pristine surface of amorphous InGaZnO4, F atom (bonded to Si, and to Zn of the surface) of intact adsorbed SiF4, surface coverage 0.86 nm⁻² / HSE06 ΔSCF on r²SCAN+rVV10 geometries (remark: its lab check passed, but had no case like this; one small patch, and a learned potential made the glass) / F 1s XPS peak position on a binding-energy scale zeroed at the adsorbate-free surface's vacuum level and calibrated with one measured line 691.56 eV
H-terminated Si(100)-(2×1) (one H per dimer atom), F atom (bonded to Si of the surface; one of 2 alike) of reacted XeF2 (split into Xe (with no bond to the surface) and 2 × F (on Si)), surface coverage 0.85 nm⁻² / HSE06 ΔSCF on r²SCAN+rVV10 geometries (remark: its lab check passed, but had no case like this; other products may be lower) / F 1s XPS peak position on a binding-energy scale zeroed at the adsorbate-free surface's vacuum level and calibrated with one measured line 690.16 eV
bare α-Al2O3(0001), F atom (bonded to B; one of 2 alike) of intact adsorbed BF3, coverage 0.73 per nm² / r²SCAN ΔSCF on r²SCAN+rVV10 geometries (remark: its lab check passed, but had no case like this; partly dissociated, with a bond stretched by over 18%) / F 1s XPS peak position on a binding-energy scale zeroed at the adsorbate-free surface's vacuum level and calibrated with one measured line 691.35 eV
fluorinated (-111) facet of m-HfO2 (θ_F = 18.3 nm⁻²), surface F atom (bonded to Hf; 0.5 Å below the adsorbate-free surface's top heavy atom) beside intact adsorbed MoO2Cl2, surface coverage 0.76 nm⁻² / HSE06 ΔSCF on r²SCAN+rVV10 geometries (remark: its lab check passed, but had no case like this; the surface is metastable, as it has a lower form; a bond of the surface opens) / F 1s XPS peak position on a binding-energy scale zeroed at the adsorbate-free surface's vacuum level and calibrated with one measured line 691.15 eV